DFT results

Zn5Ni2O9 (I41/acd), (100) face, ISPIN = 1 by r2SCAN+U => surface energy 0.99 J/m²
ruthenium ditelluride (Pa-3), (201) face by DFT-r2SCAN => surface energy 1.17 J/m²
VO(AsO4) (P4/n) by r2SCAN+U (remark: without LO-TO splitting) => highest Γ-point phonon frequency 1035 1/cm
Cs3KRe2N6 (Cm) by DFT-r2SCAN => shear elastic modulus 14 GPa, E 35 GPa
ZnMn2WN4 (I-42m) by DFT-HSE06 => heat of formation -0.46 eV atom⁻¹
InGa2P3 (Cmc21) by r2SCAN+rVV10 => incompressibility 83 GPa
Cd2GeTe2Se (R3m) by r2SCAN+rVV10 => heat of formation -0.39 eV atom⁻¹
YMgO2F (R3m) by DFT-r2SCAN => incompressibility 136 GPa
GaAlSi2As2 (P63mc) by r2SCAN+rVV10 => mh* along the heaviest direction 0.83 m_e, energy separation between the highest and second-highest valence bands at the VBM k-point 0.00 eV, smallest energy separation to the next band among states near the valence band maximum 0.00 eV, depth of the highest opposite-spin valence state below the valence band maximum 0.00 eV
TaMo8Fe (P4/m), (121) surface by DFT-r2SCAN => surface energy 2.93 J/m²
BaSn2S2 (P-3m1), (01-12) surface by r2SCAN+rVV10 => surface energy 0.53 J/m²
KCd2AlTe4 (I-42m) by DD-RSH-CAM with spin-orbit coupling => calculated E_gap 1.18 eV
MgGa2SiN4 (I-42m) by DFT-r2SCAN => κL along the highest-κ direction at 300 K (r2SCAN, BTE) 89.00 W/m-K, increase in κL from natural abundance to isotopically pure at 300 K in r2SCAN 6.9 %
In4Te2S (Pnnm), temperature: 600, bands: hse06, carriers: holes, doping: 19 by perturbation theory (r2SCAN) => ion-clamped dielectric constant passed to AMSET 15.0
Mg2Nb3AlB12 (P6/mmm) by DFT-r2SCAN => heat of formation -0.48 eV atom⁻¹
Hf5Al3N (P63/mcm), (11-22) face by DFT-r2SCAN => E_vac − EF 3.76 eV